GGA-PBEsol gives a (0001) slab of lithium silver phosphide (Li2AgP) [No. 194] (11.5 Å slab) a work function of 1.89 eV.
GGA-PBE predicts that a (001) slab of wilkmanite (Ni3Se4) [No. 12] (10.5 Å slab) has a work function of 5.12 eV.